{"formula": "magnesium manganese selenide MgMnSe2", "sg": "P-4m2, No. 115", "case": "biaxially strained by +2% in the (001) plane, cell otherwise fixed", "xc": "GGA-PBEsol", "remark": "doubtful", "electron effective mass [m_0]": 2.25}
{"formula": "C7H4Br2O", "sg": "P21/m, No. 11", "case": "(010) plane strained biaxially by +3%", "xc": "rVV10", "electron effective mass [m_0]": 3.77}
{"formula": "Ba2GeSe4", "sg": "P21/m", "case": "+2% biaxial strain in the (100) plane", "xc": "GGA-PBEsol", "electron effective mass [m_0]": 0.32}
{"formula": "magnesium cadmium zinc selenide MgCdZn4Se6", "sg": "P3m1, No. 156", "case": "-0.75% uniaxial strain parallel to [1-100]", "xc": "HSE", "electron effective mass [m_0]": 0.14}
{"formula": "GaBr2I", "sg": "C2/m, No. 12", "xc": "rev-vdW-DF2", "electron effective mass [m_0]": 0.46}
{"formula": "CBrAs", "sg": "R3m", "case": "-1.5% biaxial strain in the (0001) plane, other dimensions held", "xc": "TASK", "remark": "doubtful", "electron effective mass [m_0]": 2.89}
{"formula": "C10H4Cl2N4Se4", "sg": "P21/c", "case": "on the lattice of C10H4Cl2N4S4", "xc": "r2SCAN+D3(BJ)-ATM", "electron effective mass [m_0]": 0.70}
{"formula": "C3H6O", "sg": "P21/c, No. 14", "case": "pressure: 3 GPa", "xc": "HSE06+D3(BJ)", "electron effective mass [m_0]": 2.54}
{"formula": "C10H6B2F4N4", "sg": "C2/m, No. 12", "case": "pressure: 6 GPa", "xc": "r2SCAN+D3(BJ)", "remark": "doubtful", "electron effective mass [m_0]": 3.69}
{"formula": "C9H9NO2", "sg": "P-1, No. 2", "case": "(001) plane strained biaxially by +2.4%", "xc": "rVV10", "electron effective mass [m_0]": 1.48}
{"formula": "lanthanum tantalum niobium oxide La2TaNbO8", "sg": "P2, No. 3", "case": "[100], [010] shear strain component = +0.75%", "xc": "r²SCAN", "electron effective mass [m_0]": 2.44}
{"formula": "magnesium sesquicarbide", "sg": "Pnnm, No. 58", "xc": "revTPSS", "electron effective mass [m_0]": 0.45}
{"formula": "alpha-tin monosulfide", "sg": "Pnma, No. 62", "case": "(001) plane strained biaxially by -1.6%", "xc": "GGA-PBEsol", "remark": "doubtful: it relaxed to a cell whose proportions differ from the given one's by over 8%", "electron effective mass [m_0]": 0.17, "expt.": "unstrained SnS (Pnma): electron mass 0.45 m_e (density-of-states, approximate)"}
{"formula": "C5H10N10S2", "sg": "P-1, No. 2", "xc": "r2SCAN+D3(BJ)", "remark": "doubtful: two programs disagree under rVV10", "electron effective mass [m_0]": 2.85}
{"formula": "Hf3TiO8", "sg": "R-3m", "xc": "rSCAN", "electron effective mass [m_0]": 2.76}
{"formula": "Na2InBiBr6", "sg": "R3", "xc": "HSE", "electron effective mass [m_0]": 0.88}
{"formula": "AgZnCdTlS4", "sg": "Aem2, No. 39", "xc": "GGA-PBEsol", "remark": "doubtful: the gap is so narrow that the bands may be inverted", "electron effective mass [m_0]": 0.05}
{"formula": "GaAl6NAs6", "sg": "Cm, No. 8", "xc": "GGA-PBEsol", "remark": "doubtful: the gap is so narrow that the bands may be inverted", "electron effective mass [m_0]": 0.10}
{"formula": "Sr2HFBr2", "sg": "P-4m2, No. 115", "xc": "r²SCAN", "electron effective mass [m_0]": 0.49}
{"formula": "fergusonite LuNbO4", "sg": "C2/c", "case": "on the lattice of DyNbO4", "xc": "HSE", "remark": "doubtful", "electron effective mass [m_0]": 1.32}
{"formula": "C4H9PO4Se", "sg": "Pc, No. 7", "xc": "r2SCAN+D3(BJ)", "remark": "doubtful", "electron effective mass [m_0]": 3.04}
{"formula": "Cs2PbF2I4", "sg": "I4/mmm, No. 139", "xc": "HSE", "electron effective mass [m_0]": 0.49}
{"formula": "BeSnPAs", "sg": "I212121, No. 24", "xc": "HSE", "electron effective mass [m_0]": 0.30}
{"formula": "Al2S3", "sg": "I41md", "xc": "GGA-PBEsol", "electron effective mass [m_0]": 0.42}
{"formula": "cristobalite-type PNO", "sg": "I212121, No. 24", "xc": "r2SCAN-L", "remark": "doubtful", "electron effective mass [m_0]": 0.77}
{"formula": "MgCdZnHgTe4", "sg": "Pmm2", "xc": "SCAN+rVV10", "electron effective mass [m_0]": 0.08}
{"formula": "C13H16Ru", "sg": "P212121, No. 19", "case": "pressure: 2 GPa", "xc": "r²SCAN", "electron effective mass [m_0]": 3.44}
{"formula": "Ba3SrGe2O6", "sg": "P-3m1", "xc": "GGA-PBEsol", "electron effective mass [m_0]": 0.72}
{"formula": "La2Zr2SiO9", "sg": "C2/m, No. 12", "xc": "r²SCAN", "electron effective mass [m_0]": 1.26}
{"formula": "barium zirconium titanium oxide Ba4Zr3TiO12", "sg": "P4/mmm, No. 123", "case": "pressure: 8 GPa", "xc": "r2SCAN+rVV10", "electron effective mass [m_0]": 0.74}
{"formula": "acetonitrile", "sg": "P21/c, No. 14", "case": "pressure: 3 GPa", "xc": "r2SCAN+D3(BJ)", "electron effective mass [m_0]": 1.49}
{"formula": "Hg2Mg4SeTe5", "sg": "P3m1, No. 156", "xc": "GGA-PBEsol", "remark": "doubtful: the gap is so narrow that the bands may be inverted", "electron effective mass [m_0]": 0.04}